Calculations on PbSe [Pm-3m] with r2SCAN+rVV10 yield a DOS(EF) (with SOC) of 0.37 per eV per atom.

With r2SCAN meta-GGA, we obtain for B19 NbPt a DOS(EF) (with SOC) of 0.55 per eV per atom.

With r2SCAN+rVV10, we obtain for Bi4SeS2 [#166] a DOS(EF) (with SOC) of 0.10 per eV per atom.

With r2SCAN meta-GGA, we obtain for Ba4AuO [#88] a DOS(EF) (with SOC) of 0.45 per eV per atom.

With r2SCAN meta-GGA, we obtain for VFeSb [#164] a DOS(EF) (with SOC) of 0.28 per eV per atom.

With r2SCAN+rVV10, we obtain for Sr8Bi5Sb [I-4] a DOS(EF) (with SOC) of 0.42 per eV per atom.

With r2SCAN+rVV10, we obtain for Ba2TaO4 [#12] a DOS(EF) (with SOC) of 0.11 per eV per atom.

With r2SCAN meta-GGA, we obtain for Hf7P4 [#12] a DOS(EF) (with SOC) of 0.45 per eV per atom.

With r2SCAN+rVV10, we obtain for Na2SrZnBi2 [#26] a DOS(EF) (with SOC) of 0.008 per eV per atom.

With r2SCAN+rVV10, we obtain for Ba6Pd2I3Br [#12] a DOS(EF) (with SOC) of 0.51 per eV per atom.

With r2SCAN+rVV10, we obtain for AgTa2Se2S4 [#12] a DOS(EF) (with SOC) of 0.30 per eV per atom.

Calculations on PrSbTe [#129] with r2SCAN+rVV10 yield a DOS(EF) (with SOC) of 0.19 per eV per atom.

With r2SCAN meta-GGA, we obtain for GeIrO4 [#65] a DOS(EF) (with SOC) of 0.27 per eV per atom.

With r2SCAN+rVV10, we obtain for Cs2YbCdBi2 [#115] a DOS(EF) (with SOC) of 0.39 per eV per atom.

With r2SCAN meta-GGA, we obtain for Ba2GeIr3O12 [#166] a DOS(EF) (with SOC) of 0.08 per eV per atom.

Calculations on Ca4SnAs [#123] with r2SCAN meta-GGA yield a DOS(EF) (with SOC) of 0.26 per eV per atom.